Computed values

[LDA] BiCuOSe in P4/nmm, biaxially strained by -2% in the (110) plane (remark: doubtful: the gap is so narrow that the bands may be inverted): mean electron effective mass = 0.14 m_e
[PBE] AlIn2N5Sc2 in R3m: mean electron effective mass = 0.41 m_e
[revPBE+D3(BJ)] Si5GeN8 in Cc, -1.6% uniaxial strain along [100]: mean electron effective mass = 0.59 m_e
[LAK] InB3O6 in C2: mean electron effective mass = 0.57 m_e
[PBE] O6V2Zn in C2 (remark: doubtful: this method may have relaxed the cell to another structure than the given one): mean electron effective mass = 3.79 m_e
[SCAN] In2O3 in Pbcn, biaxially strained by +1% in the (001) plane: mean electron effective mass = 0.16 m_e; vs experiment: unstrained In2O3 (cubic, Ia-3): electron mass = 0.3 m_e
[LDA] SiCN2H5BrCl2 in Pmm2: mean electron effective mass = 0.28 m_e
[revPBE] CdO6PbS2 in Pm, biaxially strained by +0.75% in the (001) plane: mean electron effective mass = 1.05 m_e
[RPBE] BaF2I2Mg in Cm: mean electron effective mass = 0.46 m_e
[PBEsol] AlAs4Ga2In in P-4m2, -3.6% uniaxial deformation along [100], cell otherwise fixed: mean electron effective mass = 0.04 m_e
[PBE] Hf4O7S in P1, uniaxial [010] strain of +2%: mean electron effective mass = 1.57 m_e
[r²SCAN] AlN3ScY in Cm (remark: doubtful): mean electron effective mass = 0.33 m_e